Simulation summary

V single atom on defective free-standing 1H-MoTe2 monolayer with one missing Mo atom, adsorption site, 62-atom periodic sheet / HSE06+rVV10 on r2SCAN+rVV10 geometries / highest filled level relative to the vacuum (on the atom's side) -4.76 eV / lowest empty level relative to the vacuum (on the atom's side) -4.06 eV
single Ca atom on freestanding 1H-phase MoTe2 monolayer with two Te vacancies on opposite faces at nearest sites, adsorption site, 61-atom periodic sheet / HSE06+rVV10 on r2SCAN+rVV10 geometries / highest filled level relative to the vacuum (on the atom's side) -4.67 eV / lowest empty level relative to the vacuum (on the atom's side) -3.51 eV
one cadmium atom on an unsupported 1H-MoSe2 monolayer with two neighbouring columns of selenium removed, adsorption site, 77-atom periodic sheet / HSE06+rVV10 on r2SCAN+rVV10 geometries / highest filled level relative to the vacuum (on the atom's side) -5.45 eV / lowest empty level relative to the vacuum (on the atom's side) -4.30 eV
one Ta atom on free-standing monolayer 1H-MoSe2 with a vacancy of one Mo and three of its Se neighbours (cut from the upper face), where it lands from above, in a periodic sheet of 77 atoms / r2SCAN+rVV10 / highest filled level relative to the vacuum (on the atom's side) -5.30 eV / lowest empty level relative to the vacuum (on the atom's side) -4.89 eV
single Re atom on freestanding 1H-phase MoTe2 monolayer with two Te vacancies on opposite faces at nearest sites, adsorption site, 61-atom periodic sheet / r2SCAN+rVV10 / highest filled level relative to the vacuum (on the atom's side) -4.76 eV / lowest empty level relative to the vacuum (on the atom's side) -4.20 eV
one Sn atom on free-standing monolayer 1T-HfSe2 with two Se vacancies, one in each face and as close as they can be, where it lands, in a periodic sheet of 46 atoms / HSE06+rVV10 on r2SCAN+rVV10 geometries (remark: the spin state depends on the k-mesh) / highest filled level relative to the vacuum (on the atom's side) -4.99 eV / lowest empty level relative to the vacuum (on the atom's side) -4.70 eV
one Pb atom on free-standing monolayer 1H-WSe2 with two neighbouring empty Se columns, where it lands, in a periodic sheet of 77 atoms / r2SCAN+rVV10 / highest filled level relative to the vacuum (on the atom's side) -5.13 eV / lowest empty level relative to the vacuum (on the atom's side) -4.35 eV
lone Sr atom on a substrate-free pristine GaSe single layer, adsorption site, 64-atom periodic sheet / r2SCAN+rVV10 / highest filled level relative to the vacuum (on the atom's side) -3.99 eV / lowest empty level relative to the vacuum (on the atom's side) -2.39 eV